Simulation summary

With r²SCAN, we obtain for monoclinic ScZr5 [Cm] an elastic constant (C44) of 47.5 GPa, an elastic constant (C55) of 45.7 GPa, an elastic constant (C66) of 41.6 GPa, an elastic constant (C15) of -3.7 GPa, an elastic constant (C25) of -1.7 GPa and an elastic constant (C35) of 2.9 GPa.